{"compound": "amorphous In-Ga oxide (In:Ga = 1:1)", "system": "Ga atom (neighbours O at 1.84, 1.95, 1.97, 1.98 and 2.02 Å; nearest metal Ga at 2.82 Å; 2.48 Å from the defect) at an O vacancy (charge +2; the missing O was bonded to 1 In and 3 Ga; nearest metals In at 2.0 Å, Ga at 2.3 Å, Ga at 2.5 Å, Ga at 2.6 Å and Ga at 2.9 Å)", "method": "r²SCAN ΔSCF", "remark": "not checked against measurements; a learned potential made the glass; without the cell's charged background, about 0.2 eV higher per unit of positive charge", "ΔE_B(Ga 2p) with respect to the pristine-film Ga average [eV]": 0.49}